Simulation summary

formula  case  theory  remark  result
bare, unpassivated (001) surface of the monoclinic polymorph of HfO2  O atom (bonded to C, and to 2 Hf of the surface) of intact adsorbed Mo(CO)6, adsorbate coverage of 0.95 per nm²  r2SCAN+rVV10  the surface is metastable, as it has a lower form; a bond of the surface opens  internuclear distance of the oxygen-carbon bond 1.37 Å; minimum adsorbate–substrate bond length d(O–Hf) 2.09 Å; maximum O–Hf bond distance to the substrate 2.34 Å; z − z(top heavy atom of the adsorbate-free surface) -0.1 Å
hydroxylated α-Al2O3(0001) surface with 15.3 bridging OH groups per nm²  O atom (bonded to C and In; accepting an H bond from O; one of 6 alike) of intact adsorbed In(acac)3, adsorbate coverage of 0.73 per nm²  r2SCAN+rVV10  -  internuclear distance of the oxygen-carbon bond 1.27 Å; internuclear distance of the oxygen-indium bond 2.24 Å; H···acceptor distance of the hydrogen bond accepted from O 1.99 Å; z − z(top heavy atom of the adsorbate-free surface) 2.5 Å